Calculated properties

Sn4Zn2Li3 in No. 194, holes
functional: HSE06 + spin-orbit coupling
(PF/τ)_max (600 K): 7.0 ×10¹⁰ W/(m K² s)
(PF/τ)_max (900 K): 14 ×10¹⁰ W/(m K² s)

ordered CdTe0.8S0.2 in No. 160
functional: HSE06 + spin-orbit coupling
σ_c/τ (undoped, 600 K): 0.00051 ×10¹⁸ per Ω m s
σ_c/τ (undoped, 900 K): 0.013 ×10¹⁸ per Ω m s

U2Ir2In in P4/mbm, 193Ir Mössbauer spectrum
functional: DFT (r2SCAN)
Ir Mössbauer ΔE_Q: -4.81 mm/s
Ir-site V_zz: -28.3 ×10²¹ V/m²
EFG asymmetry parameter η at the Ir site: 0.80

HgIr2Lu3 in No. 123
functional: DFT (r2SCAN)
Ir-site V_zz: -2.10 ×10²¹ V/m²
EFG asymmetry parameter η at the Ir site: 0.00
magnitude of the Ir quadrupole coupling constant: 41.4 MHz
highest ν_NQR(Ir): 20.7 MHz
Hg-site V_zz: 3.56 ×10²¹ V/m²
EFG asymmetry parameter η at the Hg site: 0.00

C14H14N12O6Zn in No. 2, carbon vacancy (V_C), 2i site, fractional coordinates 0.17, 0.8, 0.59, in equilibrium with the competing phases the host would decompose into
functional: r²SCAN+rVV10 with HSE06 band edges
remark: Its formation energy is below zero at every Fermi level, so either the crystal takes up this defect in bulk, or a competing phase that would limit it isn't listed
formation energy at the VBM for charge state 0: -0.78 eV

GaAuMg2 in No. 11
functional: DFT (r2SCAN)
Au-site V_zz: 18.5 ×10²¹ V/m²
EFG asymmetry parameter η at the Au site: 0.23
magnitude of the Au quadrupole coupling constant: 245 MHz
highest ν_NQR(Au): 124 MHz

a-Ga29Se71
functional: r²SCAN with HSE06's shift
calculated optical band gap E_g from the Tauc plot: 1.524 eV

PtRhCo2 in No. 123
functional: DFT (r2SCAN)
remark: metallic, and in good metals electrons carry most of the heat
K/μ: 2.14
shear sound velocity: 2.83 km/s
average sound velocity: 3.16 km/s
Debye temp.: 399 K
κ_min: 1.1 W m-1 K-1